{"compound": "YPt2Ga2", "space_group": "#139", "method": "r2SCAN meta-GGA", "Y 4d PDOS per atom integrated over occupied states": 1.8, "band center ε_4d − EF of occupied Y states [eV]": -2.89, "Pt 5d PDOS per atom integrated over occupied states": 9.0, "band center ε_5d − EF of occupied Pt states [eV]": -3.82, "Ga 4s PDOS per atom integrated over occupied states": 1.1, "band center ε_4s − EF of occupied Ga states [eV]": -7.21}
{"compound": "LaAgZn11", "space_group": "#12", "method": "r2SCAN meta-GGA", "Zn 3d PDOS per atom integrated over occupied states": 10, "band center ε_3d − EF of occupied Zn states [eV]": -7.61}
{"compound": "La2Ni4GaSi", "space_group": "#164", "method": "r2SCAN meta-GGA", "Ga 4s PDOS per atom integrated over occupied states": 1.2, "band center ε_4s − EF of occupied Ga states [eV]": -7.25, "Ga 4p PDOS per atom integrated over occupied states": 2.5, "band center ε_4p − EF of occupied Ga states [eV]": -2.91, "Si 3p PDOS per atom integrated over occupied states": 3.1, "band center ε_3p − EF of occupied Si states [eV]": -3.42}
{"compound": "Ba8Sb3PI4", "space_group": "#166", "method": "r2SCAN+rVV10", "Ba 5p PDOS per atom integrated over occupied states": 6.0, "band center ε_5p − E_VBM of occupied Ba states [eV]": -13.24, "Sb 5s PDOS per atom integrated over occupied states": 1.8, "band center ε_5s − E_VBM of occupied Sb states [eV]": -7.29, "Sb 5p PDOS per atom integrated over occupied states": 5.0, "band center ε_5p − E_VBM of occupied Sb states [eV]": -0.47}
{"compound": "Ti4RuCu", "space_group": "P4/mmm", "method": "r2SCAN meta-GGA", "Ti 3d PDOS per atom integrated over occupied states": 2.9, "band center ε_3d − EF of occupied Ti states [eV]": -1.37, "Ru 4d PDOS per atom integrated over occupied states": 7.4, "band center ε_4d − EF of occupied Ru states [eV]": -2.75, "Cu 3d PDOS per atom integrated over occupied states": 9.7, "band center ε_3d − EF of occupied Cu states [eV]": -3.40}
{"compound": "C9H3Cl3N4O5", "space_group": "#4", "method": "r2SCAN+rVV10", "N 2p PDOS per atom integrated over occupied states": 2.6, "band center ε_2p − E_VBM of occupied N states [eV]": -4.71, "Cl 3p PDOS per atom integrated over occupied states": 5.0, "band center ε_3p − E_VBM of occupied Cl states [eV]": -1.96}
{"compound": "PbS2O3", "space_group": "#61", "method": "r2SCAN+rVV10", "O 2p PDOS per atom integrated over occupied states": 4.8, "band center ε_2p − E_VBM of occupied O states [eV]": -3.67}
{"compound": "Yb2Co(SO4)2(TeO3)2", "space_group": "P-1", "method": "r2SCAN+U", "O 2p PDOS per atom integrated over occupied states": 4.9, "band center ε_2p − E_VBM of occupied O states [eV]": -3.40}
{"compound": "C6H8ClN3O5", "space_group": "P-1", "method": "r2SCAN+rVV10", "C 2p PDOS per atom integrated over occupied states": 2.8, "band center ε_2p − E_VBM of occupied C states [eV]": -4.34, "H 1s PDOS per atom integrated over occupied states": 0.6, "band center ε_1s − E_VBM of occupied H states [eV]": -6.21, "O 2p PDOS per atom integrated over occupied states": 4.8, "band center ε_2p − E_VBM of occupied O states [eV]": -3.19}
{"compound": "SrIrPdAl5", "space_group": "#44", "method": "r2SCAN meta-GGA", "Ir 5d PDOS per atom integrated over occupied states": 8.3, "band center ε_5d − EF of occupied Ir states [eV]": -3.21, "Pd 4d PDOS per atom integrated over occupied states": 9.3, "band center ε_4d − EF of occupied Pd states [eV]": -4.23, "Al 3p PDOS per atom integrated over occupied states": 2.2, "band center ε_3p − EF of occupied Al states [eV]": -3.30}
{"compound": "YCuGa6", "space_group": "#123", "method": "r2SCAN meta-GGA", "Ga 4p PDOS per atom integrated over occupied states": 2.2, "band center ε_4p − EF of occupied Ga states [eV]": -4.21}
{"compound": "rock-salt NaF", "space_group": "Fm-3m", "method": "r2SCAN meta-GGA", "F 2p PDOS per atom integrated over occupied states": 5.8, "band center ε_2p − E_VBM of occupied F states [eV]": -0.61}
{"compound": "CrMnRhZn", "space_group": "#216", "method": "r2SCAN meta-GGA", "Zn 3d PDOS per atom integrated over occupied states": 10, "band center ε_3d − EF of occupied Zn states [eV]": -7.25}
{"compound": "La2CuZnAl6", "space_group": "#99", "method": "r2SCAN meta-GGA", "Zn 3d PDOS per atom integrated over occupied states": 9.9, "band center ε_3d − EF of occupied Zn states [eV]": -7.90, "Al 3p PDOS per atom integrated over occupied states": 2.2, "band center ε_3p − EF of occupied Al states [eV]": -3.11}
{"compound": "NbS3", "space_group": "#14", "method": "r2SCAN+rVV10", "Nb 4d PDOS per atom integrated over occupied states": 4.0, "band center ε_4d − E_VBM of occupied Nb states [eV]": -3.41, "S 3p PDOS per atom integrated over occupied states": 4.3, "band center ε_3p − E_VBM of occupied S states [eV]": -4.22}
{"compound": "Cs2TiSeS2", "space_group": "#63", "method": "r2SCAN+rVV10", "Cs 5p PDOS per atom integrated over occupied states": 6.0, "band center ε_5p − E_VBM of occupied Cs states [eV]": -7.98, "Ti 3d PDOS per atom integrated over occupied states": 2.6, "Se 4p PDOS per atom integrated over occupied states": 4.9, "band center ε_4p − E_VBM of occupied Se states [eV]": -1.20, "S 3p PDOS per atom integrated over occupied states": 4.9}